coincidence interface of Al-terminated θ-CuAl2(001) with two sheets of graphene, matched at 3:20 surface cells, rotated by 15°, graphene strained by 3.5% and -0.4%
functional: r²SCAN+rVV10
remark: not checked against measurements; an idealized interface; the partner is strained, as a thick film wouldn't be; a lower structure may exist
work of cleaving inside the CuAl2, leaving its interfacial layer attached: 2.40 J/m²

coincidence interface of Al-terminated θ-CuAl2(001) with TiN(001), matched at 1:4 surface cells, rotated by 0°, TiN strained by 0.3% and 0.3%
functional: r²SCAN+rVV10
remark: not checked against measurements; an idealized interface
work of cleaving inside the CuAl2, leaving its interfacial layer attached: 2.92 J/m²

coincidence interface of Al-terminated θ-CuAl2(001) with N-terminated WC-type TaN(0001), matched at 3:15 surface cells, rotated by 15°, TaN strained by 0.1% and -3.7%
functional: RPBE
remark: not checked against measurements; an idealized interface; the partner is strained, as a thick film wouldn't be; a lower structure may exist
work of cleaving inside the CuAl2, leaving its interfacial layer attached: 2.02 J/m²